Simulation summary

At the PBEsol level, CoNi2Ge6 [I4/mmm] (remark: doubtful: it includes the strain energy of another functional's geometry) shows a ΔH$_f$ of -0.23 eV atom⁻¹.
At the PBE level, ScTaBi2Cl2 [P2/m] (remark: doubtful: it includes the strain energy of another functional's geometry) shows a ΔH$_f$ of -0.52 eV atom⁻¹.
According to MACE-MPA-0 (machine-learned potential), Ga3PSb2 [I-4m2] has a VRH shear modulus G of 29.26 GPa, a modulus of elasticity (Hill average) of 74.76 GPa, a stiffness matrix element C11 of 96.26 GPa, a stiffness matrix element C12 of 21.41 GPa, a stiffness matrix element C13 of 45.63 GPa and a stiffness matrix element C33 of 88.60 GPa.
At the PBEsol level, Mg$_3$ZnO$_4$ [#156] (-1.5% biaxial strain in the (11-20) plane) shows a m$_e$* of 0.30 m_e.
At the r²SCAN level, HfNb$_2$N$_3$ [#12] shows a ΔH$_f$ of -1.49 eV atom⁻¹.
According to LDA, PtPdSe2S2 [P21/c] has a theoretical VBM–CBM gap of 0.32 eV.
At the revPBE level, RuNiGa2 [P4/mmm] (+1.5% shear strain between [100] and [001]) shows a total DOS at the Fermi energy of 0.358 states/eV per atom, a mean Fermi velocity ⟨v$_F$⟩ of 5.327 10⁵ m/s, a strain energy E$_s$ of 0.864 meV per atom and a shear component of the stress tensor of 1.296 GPa.
According to PBE, Li2Ni3C [P4332] has a ΔH$_f$ of -0.12 eV atom⁻¹.